At the AM05 level, Zr2AlN (space group P63/mmc) shows a density of electronic states g(E) within roughly 0.2 eV on either side of the Fermi level of 0.379 states/eV per atom. According to DFT-r2SCAN, the (001) surface of orthorhombic MnP (space group Pnma) (8.8 Å film) has a density of electronic states g(E) within roughly 0.2 eV on either side of the Fermi level of 0.594 states/eV per atom, a spin polarization near the Fermi level of -21.13 % and a largest on-site spin moment of 3.099 Bohr magnetons. According to DFT-PBE, the tetragonal Ca2Cl2CuO2 (100) surface (space group I4/mmm, no. 139) (5.7 Å slab) (remark: doubtful) has a density of electronic states g(E) within roughly 0.2 eV on either side of the Fermi level of 0.278 states/eV per atom. According to DFT-r2SCAN, the hexagonal AlNW2 (10-10) surface (space group P6_3/mmc, no. 194) (4.9 Å slab) has a density of electronic states g(E) within roughly 0.2 eV on either side of the Fermi level of 0.714 states/eV per atom.